First-principles data

r2SCAN on r2SCAN+rVV10 geometries gives a C atom (bonded to H, 2 C and Hf; C-C 1.46 Å, C-Hf 2.42 Å) of intact adsorbed HfCp2Cl2 on hydroxylated monoclinic ZrO2(-111) surface (4.5 bridging OH/nm²) (coverage 0.75 × 10¹⁴ cm⁻²) (remark: partly dissociated, with a bond stretched by over 18%; at best metastable, as a reacted form is lower; a bond of the surface opens) a C Bader charge (ground state) of -0.36 e, a q_Bader(C) with the core hole (hole charge included) of -1.29 e and a screening electrons gained by the adsorbate with the core hole (Bader count, which overstates charge transfer) of 0.14.

DFT-PBEsol gives tetragonal (P42/nmc) Hf0.5Zr0.5O2 with La on 9.38% of the cation sites and V on 9.38% of the cation sites (stress-free, one quasi-random Hf13Zr13La3V3O64 cell) (remark: not checked against measurements; the tetragonal cell is distorted, and is tetragonal only on average) an average high-frequency dielectric constant ε_∞ of 5.51.

hybrid DFT (HSE06) predicts that the point defect Al_i in wurtzite AlN (spin state with total moment 1 μB for defect charge +2 and 0 μB for defect charge +1) (remark: one charge is never the lowest (negative U)) has a (+2/+1) CTL above the VBM of 3.48 eV and a (+2/+1) CTL below the CBM of 2.11 eV.

r2SCAN+rVV10 gives Mg-Zr co-doped wurtzite AlN with 8.33% Mg and 8.33% Zr on the cation sites ((0001) film, -1% epitaxial strain, one Al40Mg4Zr4N48 SQS supercell) an average Bader charge of Zr of 2.29 e.

optB88-vdW//rev-vdW-DF2 predicts that PF adsorbed on Mo/Si-terminated tetragonal MoSi2(110) (remark: the same calculation in rev-vdW-DF2 missed its lab check) has a formation energy E_f with respect to gaseous HF, PH3 and H2 of -1.41 eV.

DFT (r2SCAN) gives hexagonal ZnO (P63mc) in which Ti substitutes for 1.39% of the Zn (dopant concentration 5.9×10²⁰ cm⁻³) (non-SOC calculation, ordered array of neutral impurities, host at its undoped r2SCAN lattice constants) (remark: the same calculation in HSE06 missed its lab check) a calculated change in the gap between the host-like VBM and CBM on doping of -0.009 eV.

r2SCAN ΔSCF on r2SCAN+rVV10 geometries gives an O atom (in C4H13HfO4; bonded to H, C and Hf) of reacted Hf(OMe)4 (turned into C4H13HfO4 (with H from the slab, on O)) on amorphous SiO2 bearing 2.1 trimethylsiloxy (OSiMe3) groups and 2.1 OH per nm² (coverage 0.69 × 10¹⁴ cm⁻²) (remark: its lab check passed, but had no case like this; one small patch, and a learned potential made the glass; the surface is metastable, as it has a lower form; other products may be lower) an E_B(O 1s) (adsorbate-free surface E_vac = 0, calibrated to one experimental line) of 538.46 eV, a XPS chemical shift of O 1s from the substrate component of 0.88 eV, an initial-state contribution to the substrate-referenced oxygen 1s binding-energy shift of 0.59 eV and an O 1s final-state shift vs. the substrate line of 0.29 eV.

DFT (r2SCAN) predicts that an added Au atom in a-Ru46W28N26 (initial guess: largest voids, structure relaxed, mean across sites) (remark: this method missed its lab check; a learned potential made the glass; other atoms move most in some hops; the glass settled further at some sites; single hops understate the barrier to diffusion) has a minimum single-hop barrier of 1.83 eV and a saddle-point solution energy of the lowest-barrier hop vs. bulk Au of 2.95 eV.

RPBE gives a 6-atom Zn cluster on Rh(111) (lowest form found, unreacted with the surface) (remark: the same calculation in r2SCAN+rVV10 missed its lab check; a larger cell may hold a lower, longer shape) an energy gain per atom on clustering of isolated adatoms (positive if clustering is favourable) of 0.10 eV, an energy cost of splitting off one atom as an isolated adatom of 0.25 eV, a formation energy per atom with respect to bulk metal of -0.60 eV, a cluster binding energy per atom with respect to atoms in vacuum (> 0 if bound) of 1.34 eV, an energy to split into supported clusters of 4 and 2 atoms of 0.37 eV and an energy to split into supported clusters of 3 and 3 atoms of 0.31 eV.

r2SCAN on HSE06 geometries predicts that N on O's site next to a vacancy of O in hexagonal La2O3 in P-3m1 (charge 0, spin 1/2, on the O site with 6 La at a mean 2.73 Å and the O site with 4 La at a mean 2.39 Å, about Cs symmetry, nucleus: La with 1 N at 2.33 Å and 5 O at 2.33 to 2.84 Å, 4.09 Å from the atom with the most spin, mean of 2 alike) (remark: the isotropic part lacks core polarization) has a ¹³⁹La isotropic hyperfine coupling constant of 125 MHz and an axial component T of the ¹³⁹La A-tensor (A∥ = a_iso + 2T) of 19.2 MHz.

binary-encounter-Bethe (BEB) theory on Hartree-Fock orbitals with an ωB97M-V threshold gives gaseous VH(NHMe)3 (name: hydridotris(methylamido)vanadium) (remark: not checked against measurements; its ionization threshold is unsure) a total electron-impact ionization cross section Q_ion(50 eV) of 18.1 Å², a total electron-impact ionization cross section Q_ion(70 eV) of 19.4 Å², a total electron-impact ionization cross section Q_ion(100 eV) of 19.1 Å², a total electron-impact ionization cross section Q_ion(200 eV) of 15.5 Å², a total electron-impact ionization cross section Q_ion(500 eV) of 9.27 Å² and a total electron-impact ionization cross section Q_ion(1000 eV) of 5.66 Å².

r2SCAN ΔSCF on r2SCAN+rVV10 geometries gives a surface Hf atom (bonded to 6 O and H; 1.0 Å below the adsorbate-free surface's top heavy atom) beside reacted SiH3(NiPr2) (split into C6H16NSi (on Hf and O) and H (on Hf)) on clean monoclinic HfO2(001) slab (coverage 0.95 × 10¹⁴ cm⁻²) (remark: its lab check passed, but had no case like this; the surface is metastable, as it has a lower form; its calibration, in a metal, may not carry over; other products may be lower; less sure for a transition metal in a compound) an E_B(Hf 4f7/2) (adsorbate-free surface E_vac = 0, calibrated to one experimental line) of 21.88 eV.

LAK ΔSCF on r2SCAN geometries gives an O atom (neighbours Ga at 1.81 Å (which has 4 O), Ga at 1.83 Å (4 O), Zn at 2.01 Å (4 O)) in amorphous gallium zinc oxide with an atomic Ga:Zn ratio of 1:2 (pristine, quenched model 3) (remark: not checked against measurements; a learned potential made the glass) an O 1s XPS binding energy shift vs. the mean over O atoms in the defect-free film of 0.09 eV.

r2SCAN+rVV10 predicts that an N atom (in C8H24N4Ta; bonded to 2 C and Ta; N-C 1.45 Å, N-Ta 1.97 Å; one of 3 alike) of the adsorbed product of the step Ge-H* + Ta(NMe2)5 → Ge-Ta(NMe2)4* + HNMe2 on Ge(100)-(2×1), with one H on each dimer atom (coverage 0.78 per nm²) (remark: the product may have lower forms) has a height h above the top non-H atom of the adsorbate-free slab of 2.8 Å.

DFT (r2SCAN) gives N_i–V_Al in ScAl3 in Pm-3m (remark: not checked against measurements) a defect formation energy relative to the lowest-energy N site at the Al-rich limit where a native defect becomes spontaneous of 1.20 eV, a defect formation energy relative to the lowest-energy N site at the Sc-rich limit where a native defect becomes spontaneous of 0.10 eV and a formation energy relative to the most stable N site, at the midpoint of the chemical potential range of 0.54 eV.

DD-r2SCAN predicts that the point defect V_Zn in ZnTe in F-43m (global-minimum configuration found for each charge state) (remark: the spin is unsure; not checked against measurements) has a lowest eigenvalue of the elastic dipole tensor in charge state 0 (positive for lattice expansion) of -4.5 eV, a median of the three elastic dipole tensor eigenvalues for the defect with charge 0 (positive when the crystal tends to expand) of 1.5 eV and a maximum eigenvalue of the elastic dipole tensor P_ij for q = 0 (positive = expansive) of 3.2 eV.

DFT (r2SCAN) predicts that an O atom (bonded to 3 Zn; to 4 Zn without the defect; 3.49 Å from the defect) at interstitial H (charge +1; as a hydroxyl; nearest metals Zn at 2.4 Å, Zn at 2.5 Å, Zn at 2.5 Å, Zn at 2.6 Å and Zn at 2.6 Å) in amorphous gallium zinc oxide with an atomic Ga:Zn ratio of 1:5 (remark: such values missed their lab check; a learned potential made the glass) has a nuclear quadrupole coupling constant C_Q of ¹⁷O of 4.17 MHz and an asymmetry parameter of the nuclear quadrupole interaction of 0.25.

LAK on r2SCAN geometries predicts that an O atom (bonded to 3 In; 2.45 Å from the defect) at an O vacancy (charge +2; the missing O was bonded to 3 In and 1 Ga; nearest metals In at 2.4 Å, In at 2.4 Å, Ga at 2.5 Å, In at 2.6 Å and Ga at 3.1 Å) in amorphous indium gallium oxide with an atomic In:Ga ratio of 1:1 (remark: such values missed their lab check; a learned potential made the glass; includes a lasting rearrangement of the glass) has a nuclear quadrupole coupling constant C_Q of ¹⁷O of 3.75 MHz.

DFT (r2SCAN) predicts that a Ga atom (with a share of the trapped electrons; neighbours O at 1.94, 1.97, 2.01 and 2.04 Å; nearest metal Ga at 2.52 Å; 1.43 Å from the defect) at an O vacancy (charge 0; the missing O was bonded to 3 Ga; nearest metals Ga at 1.4 Å, Ga at 1.7 Å, Ga at 2.3 Å, Ga at 3.3 Å and Ga at 3.4 Å) in Ga2O3 in the amorphous state (remark: a learned potential made the glass; includes a lasting rearrangement of the glass) has a gain ΔN_s in sphere-integrated s-state occupation, referenced to the same atom in the defect-free system of 0.05.

rev-vdW-DF2 gives the reaction CoH(PF3)4* → CoH(PF3)3* + PF3* on Co/Si-terminated CoSi2(110) a stretched Co-P bond length in the TS geometry (bond breaking) of 3.48 Å, an absolute value of the transition-state imaginary frequency, frozen slab of 50 cm^-1, a net QTAIM charge on the adsorbate in the transition state of -0.28 e and a ΔE_ZPE‡ for the forward reaction of -0.10 eV.

DFT (r2SCAN) gives an excess carbon atom in a-Ta4N (one supercell, lowest-energy site, neighbors Ta 2.16, Ta 2.18, Ta 2.19, Ta 2.22, Ta 2.25, Ta 2.28 Å, no zero-point energy) (remark: not checked against measurements; a cell of the glass isn't fully settled; a most stable site has a host atom moved to another place, and a lower one may have been missed; a learned potential made the glass) a solution energy at the most stable site per atom, relative to diamond of -1.62 eV.

optB88-vdW//rev-vdW-DF2 predicts that the SiH3Cl* → SiH2Cl* + H* step on PtSi(011) with Si termination, axes b < a < c, and 6.3 Cl per nm² preadsorbed (supercell area of 1.58 nm²) (remark: not checked against measurements; the surface itself rearranges) has a ΔE_r (each adsorbed species calculated separately) of 0.03 eV.

r2SCAN+rVV10//rev-vdW-DF2 gives the reaction Me-amd* → CH3CNCH3* + CH3N* on Al/Cu-terminated θ-CuAl2(101) (Me-amd: N,N'-dimethylacetamidinate) (remark: the same calculation in rev-vdW-DF2 missed its lab check) a reaction barrier measured from the adsorbed reactant of 1.15 eV.

DFT (r2SCAN) gives an O atom (bonded to 4 Zn; 2.94 Å from the defect) at an O vacancy holding one H (charge +1; as H on metal; the missing O was bonded to 4 Zn; nearest metals Zn at 1.9 Å, Zn at 2.0 Å, Zn at 2.2 Å, Zn at 2.3 Å and Zn at 2.7 Å) in amorphous In-Zn oxide (In:Zn = 1:5) (remark: such values missed their lab check; a learned potential made the glass) a nuclear quadrupole coupling constant C_Q of ¹⁷O of 2.69 MHz and an asymmetry parameter of the nuclear quadrupole interaction of 0.72.

RPBE//r2SCAN+rVV10 gives the etch step (*Si)(*SiH)2Si(OH) + OH(g) → (*SiH)2Si(OH)2 + *Si• (OH• breaking the Si-Si back bond) on Si(110) with a full layer of H, one on each top Si atom (1.25 nm² supercell) (remark: not checked against measurements) an E(product) − E(separated reactants) of -2.18 eV.

hybrid DFT (HSE06) predicts that Mg_Hf–W_Hf in ZrHfO4 in Pc (polar orthorhombic phase, Hf and Zr in alternate (001) planes, charge -2, spin 1, about C1 symmetry, nucleus: O with 1 W at 2.02 Å and 2 Zr at 2.06 to 2.16 Å, 2.02 Å from the atom with the most spin) has a ¹⁷O principal hyperfine coupling constant (smallest in magnitude) of 0.91 MHz, a principal component of A(¹⁷O) with the second-largest magnitude of -4.55 MHz, a principal component of A(¹⁷O) with the largest absolute value of 6.74 MHz and a core correction A_1c to the ¹⁷O Fermi-contact hyperfine coupling of 1.93 MHz.

RPBE on rescaled PBEsol geometries gives a free-standing 0.79 nm thick (0001) film of Co in P63/mmc (4 atomic layers, with 9.6 H atoms/nm² adsorbed in an ordered layer on the top face, 300 K, current along [11-20]) (remark: not checked against measurements) a ballistic conductance divided by width (G_b/W) of 9.99 G₀/nm, a ballistic conductance per unit area of 0.954 ×10¹⁵ S/m², a ballistic conductance per unit area relative to bulk of 0.895, a ratio of electrical conductivity to that of the bulk for a common constant relaxation time of 0.755 and a majority-spin fraction of the ballistic conductance of 46 %.

HSE06 on r2SCAN geometries gives a Ga atom (bonded to 5 O at 1.84 to 2.08 Å) in amorphous In-Ga oxide (In:Ga = 2:1) (defect-free, quenched sample 6) (remark: such values missed their lab check; a learned potential made the glass) a ⁷¹Ga quadrupolar coupling constant C_Q of 10.6 MHz.

RPBE on rescaled r2SCAN geometries gives a free-standing 1.13 nm thick (112) film of NbAs in I41md (10 atomic layers, unlike faces with the top one Nb-terminated, with 3.2 Cl atoms/nm² adsorbed in an ordered layer on the top face, 300 K, current along [11-1]) (remark: not checked against measurements; functionals differ widely on its moments; another spin state competes) a width-normalised ballistic conductance for a chemical potential shift of -0.2 eV of 1.75 G₀/nm, a width-normalised ballistic conductance for a chemical potential shift of -0.1 eV of 2.65 G₀/nm, a width-normalised ballistic conductance for a chemical potential shift of +0.1 eV of 2.32 G₀/nm and a width-normalised ballistic conductance for a chemical potential shift of +0.2 eV of 2.92 G₀/nm.

DFT (r2SCAN) gives As in place of Si at the coincident-lattice interface between the Si-terminated (111) face of NiSi2 and the O-terminated (0001) face of α-quartz SiO2 (solute on an Si site 2.0 Å from the interface, one per 0.88 nm², 7:4 cell match, 19.1° rotation, SiO2 strain 2.4% and 2.4%) (remark: not checked against measurements; an idealized interface, with no sites tried inside the SiO2; the partner has distorted) a segregation energy from substitutional solution in the NiSi2 bulk (negative when the solute is bound) of -0.96 eV.

r2SCAN+rVV10 predicts that initially clean GaAs(110) with 8.9 adsorbed HCl molecules per nm² (1.35 nm² supercell) (remark: a rebuilt layer, which a real surface needn't reach) has a q_H from Bader charge analysis, averaged over added H with 1 As in the first coordination shell of -0.16 e and a d(H-As), mean for added H bonded to 1 As of 1.498 Å.

DD-RSH-CAM predicts that the point defect P_As in alpha-As2Se3 (occupying 4e with 3 Se neighbours at an average 2.42 Å) has a sole stable charge state of 0.00 e.